MnPd3B2C2 (P-6m2) / DFT (PBE) / density of states within about 0.2 eV of the Fermi energy 0.350 states/eV per atom / spin polarization around the Fermi energy 7.41 % / largest local magnetic moment (spin contribution) 1.699 μ_B
TiVCN (R3m), on the lattice of TiNbCN / rev-vdW-DF2 / density of states within about 0.2 eV of the Fermi energy 0.519 states/eV per atom / mean carrier speed at the Fermi energy 3.550 10⁵ m/s
Co3Ag3Sn2 (R-3m) / DFT (PBEsol) / density of states within about 0.2 eV of the Fermi energy 1.121 states/eV per atom / spin polarization around the Fermi energy -64.20 % / largest local magnetic moment (spin contribution) 1.522 μ_B
TaWS3Te (P3m1) / PBE+D3(BJ) / density of states within about 0.2 eV of the Fermi energy 0.529 states/eV per atom
Fe3AlGe (Pm-3m) / DFT (PBEsol) (remark: doubtful) / density of states within about 0.2 eV of the Fermi energy 1.076 states/eV per atom
Cu2AsBr (P3m1), +1.5% uniaxial strain along [11-20] / DFT (PBEsol) / density of states within about 0.2 eV of the Fermi energy 0.333 states/eV per atom / mean carrier speed at the Fermi energy 5.296 10⁵ m/s / E_strain 0.251 meV per atom / uniaxial stress (+ tensile, − compressive) 0.283 GPa
ZrPt2NiSi4 (Pm) / DFT (PBEsol) / density of states within about 0.2 eV of the Fermi energy 0.534 states/eV per atom
WAl3N4 (P-6m2), at the lattice parameters of WMo3N4 / LDA (VWN) / density of states within about 0.2 eV of the Fermi energy 0.399 states/eV per atom
ZnSnSe2 (Imma) / DFT-LDA / density of states within about 0.2 eV of the Fermi energy 0.281 states/eV per atom
Cd2SeTe (R-3m) / DFT (PBEsol) / density of states within about 0.2 eV of the Fermi energy 0.291 states/eV per atom / mean carrier speed at the Fermi energy 4.858 10⁵ m/s
CuAl2-type Zr2Rh, (001) biaxial strain, ε = -1.5% / DFT-LDA / density of states within about 0.2 eV of the Fermi energy 1.268 states/eV per atom
Co3Pd (Pmm2) / DFT (PBE) / density of states within about 0.2 eV of the Fermi energy 0.769 states/eV per atom / mean carrier speed at the Fermi energy 3.244 10⁵ m/s / spin polarization around the Fermi energy -63.28 % / largest local magnetic moment (spin contribution) 1.790 μ_B
Co3SeSn2O (R3m) / DFT (PBEsol) / density of states within about 0.2 eV of the Fermi energy 0.455 states/eV per atom / spin polarization around the Fermi energy 64.25 % / largest local magnetic moment (spin contribution) 0.348 μ_B
PtPdCo2 (Pmmm) / WC / density of states within about 0.2 eV of the Fermi energy 1.223 states/eV per atom / mean carrier speed at the Fermi energy 2.926 10⁵ m/s / spin polarization around the Fermi energy -70.19 % / largest local magnetic moment (spin contribution) 1.934 μ_B
Nb2C (P-3m1), (0001) biaxial strain, ε = -1% / WC / density of states within about 0.2 eV of the Fermi energy 0.452 states/eV per atom
ThCr2Si2-type LaPd2As2, at the lattice parameters of SrPd2As2 / DFT (PBEsol) / density of states within about 0.2 eV of the Fermi energy 0.344 states/eV per atom